DFT results

## [Ca(C2H4O7P2)(H2O)5]²⁻ dissolved in water, pentagonal bipyramidal, singlet, ligand bound by 2 phosphoryl O, protonated at alcohol O; ligand, in any protonation state: 1-hydroxyethane-1,1-diphosphonate
ωB97M-V/SMD//B3LYP-D4 with no outer waters results
intrinsic atomic orbital charge on Ca: 1.76 e
intrinsic atomic orbital charge on the 1-hydroxyethane-1,1-diphosphonate ligand: -3.52 e
mean intrinsic atomic orbital charge per water ligand: -0.05 e
intrinsic atomic orbital charge on the most positive H: 0.427 e

## galena (PbS), magnesium incorporated on the lead sublattice
r2SCAN+rVV10 with HSE06 band edges results
remark: this method missed its lab check
only stable charge: 0.00 e

## a-In–Ga–Zn–O with cation ratio In:Ga:Zn = 1:1:2, O atom (bonded to 2 Ga and 2 Zn; 3.53 Å from the defect) at an O vacancy with one H 4.8 Å away (charge -1; as H on metal; the missing O was bonded to 1 In and 2 Zn; the metals nearest to the vacant site are In at 1.4 Å, Zn at 2.0 Å, Zn at 2.5 Å, Zn at 3.1 Å and Zn at 3.3 Å)
LAK on r2SCAN geometries results
remark: such values missed their lab check; a learned potential made the glass; metals trap two of the electrons, and in HSE06 such forms are almost never as stable as charge +1
quadrupole coupling C_Q of ¹⁷O: -1.37 MHz

## sublimation 1/2 La2(OtBu)2(C5H5)4(s) → LaC14H19O(g), molecular solid in P21/c, primitive cell of 2 formula units, assumed to pack like the corresponding erbium compound
rev-vdW-DF2 results
remark: this method missed its lab check on differences between like compounds; this functional's sublimation energies depend on the pseudopotentials
static sublimation energy (no vibrations): 184.8 kJ/mol
sublimation enthalpy at 298 K: 177.2 kJ/mol

## amorphous Ga-Zn mixed oxide with a molar Ga-to-Zn ratio of 1:1, O atom (bonded to 1 Ga and 2 Zn at 1.81 to 1.95 Å), sample 5, generated by quenching, no defect introduced
HSE06 on r2SCAN geometries results
remark: such values missed their lab check; a learned potential made the glass
quadrupole coupling C_Q of ¹⁷O: 5.07 MHz

## amorphous Ga-Zn mixed oxide with a molar Ga-to-Zn ratio of 5:1, O atom (bonded to 2 Ga and 1 Zn; 3.00 Å from the defect) at interstitial H (charge -1; as H on metal; nearest metals Ga at 1.5 Å, Ga at 2.5 Å, Ga at 2.8 Å, Ga at 2.9 Å and Ga at 2.9 Å)
LAK on r2SCAN geometries results
remark: such values missed their lab check; a learned potential made the glass; usually not the lowest form at this charge; includes a lasting rearrangement of the glass; the sign means little, as η is near 1
quadrupole coupling C_Q of ¹⁷O: 4.36 MHz

## cubic La2O3, interstitial titanium
DD-RSH-CAM results
remark: a lower state may be missing; less sure for a partly filled d or f shell; r2SCAN misplaces the host's 4f levels; a charge may not be stable; the host's gap may be too wide; this method missed its lab check
transition level above valence band (+2/+1): 5.11 eV
transition level below conduction band (+2/+1): 1.11 eV
transition level above valence band (+1/0): 5.34 eV
transition level below conduction band (+1/0): 0.88 eV

## amorphous Ga-Zn mixed oxide with a molar Ga-to-Zn ratio of 2:1, O atom (bonded to 1 Ga and 2 Zn; 3.93 Å from the defect) at interstitial H (charge -1; as H on metal; nearest metals Ga at 1.6 Å, Zn at 2.1 Å, Zn at 2.8 Å, Ga at 2.9 Å and Zn at 3.5 Å)
DFT-r2SCAN results
remark: not checked against measurements; a learned potential made the glass; usually not the lowest form at this charge; includes a lasting rearrangement of the glass; without the cell's charged background, about 0.2 eV higher per unit of positive charge; with the core hole its sign may differ
initial-state O 1s binding-energy shift (relative to its element's mean in the defect-free film): -0.46 eV
initial-state O 1s binding-energy shift (relative to the same atom without the defect): -0.03 eV

## rhombohedral FOY (space group R-3m), carbon incorporated on the yttrium sublattice
DFT-HSE06 results
remark: the carriers may be the host's own; a charge may not be stable; a further charge may be stable; this method missed its lab check
lowest stable charge: -5 e

## amorphous Ga-Zn mixed oxide with a molar Ga-to-Zn ratio of 1:5, O atom (bonded to 4 Zn; 3.37 Å from the defect) at an O vacancy holding one H (charge +1; as H on metal; the missing O was bonded to 1 Ga and 2 Zn; nearest metals Zn at 1.7 Å, Zn at 1.9 Å, Ga at 2.4 Å, Zn at 2.8 Å and Zn at 2.8 Å)
LAK on r2SCAN geometries results
remark: such values missed their lab check; a learned potential made the glass
quadrupole coupling C_Q of ¹⁷O: 2.12 MHz

## reaction ZrI4(gas) + 4 SiH4(gas) ⟶ ZrSi2(solid) + 2 SiI2(gas) + 8 H2(gas)
RPBE//rev-vdW-DF2 results
remark: this method missed its lab check, putting depositions too far uphill
electronic reaction energy: 3.11 eV
reaction free energy with each gas at 1 bar (200 °C): 0.06 eV
reaction free energy with each gas at 1 bar (300 °C): -0.51 eV
reaction free energy with each gas at 1 bar (400 °C): -1.10 eV

## α-As2Te3 (space group C2/m), barium incorporated on the arsenic sublattice, Wyckoff letter i, multiplicity 4, bonded to 3 Te, mean bond length 2.67 Å
r2SCAN+rVV10 with HSE06 band edges results
remark: a lower state may be missing; a charge may not be stable; a further charge may be stable; this method missed its lab check
highest stable charge: 1 e
lowest stable charge: -1 e